DFT results

- tetragonal HfPtAu2 (P4/mmm): PBEsol ΔEf -0.42 eV atom⁻¹